First-principles data

rev-vdW-DF2 predicts that CHCHNH adsorbed on Ni/Si-terminated NiSi(010) (axes b < a < c) has a smallest bond length between C of the adsorbate and Si of the surface of 1.85 Å, a smallest bond length between C of the adsorbate and Ni of the surface of 2.27 Å, a smallest bond length between N of the adsorbate and Si of the surface of 1.80 Å, a r_max(C–H), adsorbate-internal bonds of 1.10 Å, a C–C bond length in the adsorbate of 1.39 Å and an adsorbate C–N bond length of 1.35 Å.
rev-vdW-DF2 gives CHNH2/CoSi(100) with mixed Co/Si termination a smallest bond length between C of the adsorbate and Si of the surface of 1.88 Å, a smallest bond length between C of the adsorbate and Co of the surface of 1.99 Å, a smallest bond length between N of the adsorbate and Co of the surface of 2.02 Å, an adsorbate C–H bond length of 1.09 Å, an adsorbate C–N bond length of 1.41 Å and a r_max(N–H), adsorbate-internal bonds of 1.03 Å.
rev-vdW-DF2 predicts that adsorbed cyclo[C(CHCH3)CCHCHCH] on the Si-terminated NiSi2(111) surface has a smallest bond length between C of the adsorbate and Si of the surface of 1.95 Å, a smallest bond length between C of the adsorbate and Ni of the surface of 2.16 Å and a r_max(C–C), adsorbate-internal bonds of 1.52 Å.
rev-vdW-DF2 gives CH3C on Si-terminated tetragonal WSi2(112) a smallest bond length between C of the adsorbate and Si of the surface of 1.84 Å, a smallest bond length between C of the adsorbate and W of the surface of 2.29 Å, a C–C bond length in the adsorbate of 1.52 Å and an adsorbate C–H bond length of 1.10 Å.
rev-vdW-DF2 predicts that adsorbed CH2 on silicon-terminated MoSi2(10-11) (hexagonal polymorph) has a smallest bond length between C of the adsorbate and Si of the surface of 1.89 Å and an adsorbate C–H bond length of 1.10 Å.
rev-vdW-DF2 gives CHCC* on Si-terminated PtSi(011) (setting with b < a < c) a smallest bond length between C of the adsorbate and Si of the surface of 1.79 Å, a r_max(C–C), adsorbate-internal bonds of 1.35 Å and an adsorbate C–H bond length of 1.09 Å.
rev-vdW-DF2 predicts that cyclo[CH(SiCl3)CHCHCHCH] adsorbed on Si-terminated ZrSi2(021) (axes c < a < b) has a smallest bond length between C of the adsorbate and Si of the surface of 1.99 Å, a r_max(Cl–Si), adsorbate-internal bonds of 2.06 Å, an adsorbate Si–C bond length of 1.87 Å and a r_max(C–C), adsorbate-internal bonds of 1.56 Å.
rev-vdW-DF2 predicts that CH3NCCH2* on Si-terminated IrSi(011) (setting with b < a < c) has a smallest bond length between C of the adsorbate and Si of the surface of 2.03 Å, a smallest bond length between C of the adsorbate and Ir of the surface of 2.05 Å, a smallest bond length between N of the adsorbate and Si of the surface of 1.82 Å, an adsorbate C–H bond length of 1.10 Å, a C–C bond length in the adsorbate of 1.46 Å and a r_max(C–N), adsorbate-internal bonds of 1.46 Å.